First-principles data

Crystal, Symmetry, Functional, Magnetization M [μB per atom]
AsHfLuSe, No. 160, DFT (r2SCAN), 0.00
LiVCl3 (lithium vanadium chloride), No. 194, DFT-PBE, 0.00